AlHMe2 adsorbed on bare monoclinic HfO2(-111), non-dissociative adsorption, θ = 0.76 nm⁻² by HSE06-D3//r2SCAN+rVV10 (remark: not checked against measurements; counts from the monomer, though the vapour can be largely dimers) => E_slab+ads − E_slab − E_ads,free -2.91 eV
α-quartz SiO2 [P3221], N on O's site next to interstitial Na, charge -1, spin 1/2, about C1 symmetry, nucleus: O with 2 Si at 1.59 to 1.71 Å, 1.71 Å from the atom with the most spin by r2SCAN on HSE06 geometries (remark: this charge is never the stable one; in a test radical the isotropic part was over 25% off the all-electron value) => isotropic hyperfine parameter a for ¹⁷O -140 MHz, ¹⁷O anisotropic HFCC A_aniso (A∥ = A_iso + 2A_aniso) -18.6 MHz
single Mo adatom on monolayer h-BN under 3% of biaxial tension by r2SCAN+rVV10 (remark: this method missed its lab check on barriers; a barrier under about 0.01 eV isn't resolved) => hopping diffusion barrier E_hop along the lowest-barrier direction 0.002 eV
TS for inward diffusion of F at Al-terminated NiAl(100), most weakly bound F adatom at a coverage of 10.6 atoms/nm² (7 per cell), the rest remaining adsorbed, between its most stable surface site and its most stable subsurface site within 2.15 Å of the surface by rev-vdW-DF2 (remark: the saddle leads to a state with a displaced host atom) => greatest distance moved by a host atom under the combined influence of the cell's F atoms 1.74 Å, host-lattice strain energy per cell due to all F atoms 1.85 eV
polar orthorhombic (Pca21) ZrO2 with Mg on 6.25% of the cation sites and Ta on 12.5% of the cation sites, σ = 0, Zr26Ta4Mg2O64 SQS (one configuration), homogeneous P reversal through Pbcm, O anions traversing the metal planes by DFT (r2SCAN) (remark: the same calculation in r2SCAN+rVV10 missed its lab check; real films switch at far lower fields) => intrinsic coercive field from the maximum slope of the switching path, forward 15.0 MV/cm, homogeneous-switching coercive field from the path's steepest slope, backward 16.7 MV/cm
the aqueous cleavage of the Si-O bond of Si(CH2SiH3)(OH)2-OSiH3 (a cluster model of a low-k film or a silane's monolayer) by HF2⁻, 3 further explicit waters, etchant at 1 mol/L, associative path by PBE0-D3(BJ)/SMD//B3LYP-D4 (remark: this method missed its lab check; the change with temperature is unreliable) => log10 of the per-bond transition state theory rate in s⁻¹ at 80 °C in 1 M etchant 2.1
self-trapped holes (a peroxide at charge +2) in amorphous Ga-Zn oxide (Ga:Zn = 1:5), around an O site at the top of the valence band, on atoms within a few Å, Zn neighbours originally at 1.90, 1.98, 1.98 and 2.01 Å, Fermi level at the CBM, referenced to the perfect film by HISS (remark: a learned potential made the glass; not checked against measurements, and a related check on crystals missed; one site in one model) => charged-state formation energy (q = +2) 4.45 eV
beta-silicon nitride [P6_3/m], substitutional Ag on the Si site (Ag_Si), net charge +1, S = 2 spin state, roughly Cs-symmetric by r2SCAN on HSE06 geometries (remark: the ground state is unsure) => total spin population on the Ag atoms 0.66 electrons, total spin population on the N atoms 3.32 electrons, total spin population on the Si atoms 0.03 electrons
4H-silicon carbide [P6_3mc], substitutional Al on the Si site adjacent to substitutional B on the C site (Al_Si–B_C), 4H phase, charge state 0, on the C site coordinated by 4 Si at 1.89 Å and the Si site coordinated by 4 C at 1.89 to 1.90 Å by DFT (r2SCAN) => average Bader charge of 2 Si atoms 3.9 Å from the defect center 2.71 e
third transition state in the aqueous cleavage of the Hf-O bond of HfF3-OSi(OH)3 (a cluster model of a silicate of Hf) by HCl, 3 further explicit waters, etchant at 1 mol/L, its parts already together, a path on which the metal first binds the new group; at this point: Hf-O breaks by ωB97M-V/SMD//B3LYP-D4 => WBI of the Hf–O bond to the leaving group 0.11, IAO charge on the central Hf atom 1.77 e, IAO-derived partial atomic charge on the O being displaced -0.88 e
wurtzite GaN [P63mc], In on Ga's site next to Zn on Ga's site, charge -1 by DFT (r2SCAN) => Bader charge on a single N atom at 3.4 Å from the defect centre -1.61 e, average Bader charge of 2 Ga atoms 3.5 Å from the defect center 1.61 e, Bader charge on a single Ga atom at 4.0 Å from the defect centre 1.62 e, average Bader charge of 2 Ga atoms 4.2 Å from the defect center 1.61 e, Bader charge on a single Ga atom at 4.5 Å from the defect centre 1.61 e, Bader charge on a single Ga atom at 4.6 Å from the defect centre 1.61 e
bixbyite indium oxide [Ia-3], substitutional C on the O site adjacent to the H interstitial (C_O–H_i), μ_tot(q = 0) = 1 μB, μ_tot(q = -1) = 0 μB by hybrid DFT (HSE06) (remark: one charge is never the lowest (negative U); the carrier changes its orbital on the way; such barriers missed their lab check, and real ones can be far lower) => classical barrier to electron trapping by the defect in charge state 0, from configuration-coordinate curves 0.13 eV, Eb (Marcus), electron capture, q = 0 0.08 eV
Rh(acac)(cod) adsorbed on Rh(111) precovered with 5.1 O per nm², 1.57 nm² cell, acac: acetylacetonate, cod: 1,5-cyclooctadiene by optB88-vdW//rev-vdW-DF2 (remark: the same calculation in rev-vdW-DF2 missed its lab check on clean surfaces) => chemisorption or physisorption energy (negative if bound) -2.01 eV, ΔE_ads relative to the clean surface (positive = weaker adsorption) 0.74 eV
tungsten [Pm-3n], diffusion of interstitial I, in 1 bar HI + 1 bar H2, dilute limit assumed, compound phases excluded by RPBE + harmonic transition-state theory on rescaled r2SCAN geometries and vibrations (remark: not checked against measurements; the small cell strains the interstitial, raising its energy; the small cell strains the saddle, raising its energy) => log₁₀ of the permeability Φ (atoms m⁻¹ s⁻¹) at 100 °C -152.7, log₁₀ of the permeability Φ (atoms m⁻¹ s⁻¹) at 400 °C -77.4, log₁₀ of the permeability Φ (atoms m⁻¹ s⁻¹) at 800 °C -42.3
non-crystalline In-Ga oxide of metal composition In:Ga = 1:5, Ga atom (bonded to 4 O; to 5 O without the defect; 2.27 Å from the defect) at an O vacancy (charge +2; the missing O was bonded to 3 Ga; nearest metals Ga at 1.8 Å, Ga at 2.0 Å, Ga at 2.3 Å, Ga at 2.5 Å and Ga at 3.2 Å) by DFT (r2SCAN) (remark: not checked against measurements; a learned potential made the glass; includes a lasting rearrangement of the glass; without the cell's charged background, about 0.2 eV higher per unit of positive charge; with the core hole its sign may differ) => initial-state Ga 1s binding energy relative to the average for gallium in the defect-free film -0.03 eV, change in the atom's initial-state Ga 1s binding energy on introducing the defect 0.06 eV
bare Si(001)-2×1, band of the symmetric Si-Cl stretch of Cl bonded to Si (mixed with the motion of the slab's own bonds; Si-Si stretch of Si bonded to three Cl and Si; the lower in wavenumber of 2 such; one mode per cell) at the reacting site after the step SiHCl3(g) → SiCl3* + H* (at the two atoms of one dimer (bare Si and bare Si)), 2.4 nm² per periodic cell by DFT (PBEsol) (remark: the product may have lower forms) => ⟨d⟩ of the stretching bonds 2.056 Å